AbA-BcB-CbC-BcB-stacked 4-layer WS$_{2}$, stacking order: bottom → top, anions: uppercase | HSE06 on r2SCAN+rVV10 geometries (remark: not checked against measurements) | ⟨φ⟩_2 − ⟨φ⟩_1 (layer averages of the electrostatic potential at the atoms, numbered from the lowest layer) -42.4 mV | ⟨φ⟩_3 − ⟨φ⟩_2 (layer averages of the electrostatic potential at the atoms, numbered from the lowest layer) -0.5 mV | ⟨φ⟩_4 − ⟨φ⟩_3 (layer averages of the electrostatic potential at the atoms, numbered from the lowest layer) -6.0 mV
3-layer stack of BN in Ab Ba Ab stacking, stacking order: bottom → top, anions: uppercase | r2SCAN+rVV10 (remark: not checked against measurements) | ⟨φ⟩_2 − ⟨φ⟩_1 (layer averages of the electrostatic potential at the atoms, numbered from the lowest layer) 23.8 mV | 2D electron density gained by layer 2 from layer 1 beneath it -0.16 ×10¹² cm⁻² | ⟨φ⟩_3 − ⟨φ⟩_2 (layer averages of the electrostatic potential at the atoms, numbered from the lowest layer) -23.8 mV | 2D electron density gained by layer 3 from layer 2 beneath it 0.16 ×10¹² cm⁻²